Simulation summary

| crystal | case | theory | remark | ΔE relative to the polar phase [meV per 8-atom cell] |
|---|---|---|---|---|
| monolayer of NbOI2-type NbOClBr (Cl and Br on alternate bridges, with the metals paired across Cl) | in a form with the cell's two metals shifted opposite ways, on its own relaxed lattice | r2SCAN+rVV10 | not checked against measurements | 4.66 |
| NbOI2-structured monolayer TiOF2 | undistorted form, cell fixed to the polar phase | r2SCAN+rVV10 | not checked against measurements; the polar form is unstable | 205.00 |